Simulation summary

LAK on r2SCAN geometries predicts that an O atom (bonded to 3 In and 1 Ga; 3.62 Å from the defect) at an O vacancy holding one H (charge +1; as H on metal; the missing O was bonded to 1 In, 1 Ga and 2 Zn; nearest metals Ga at 2.0 Å, Zn at 2.2 Å, Zn at 2.4 Å, In at 3.0 Å and Ga at 3.1 Å) in a-InGaZnO4 (remark: such values missed their lab check; a learned potential made the glass) has a NQCC C_Q for ¹⁷O of -2.20 MHz.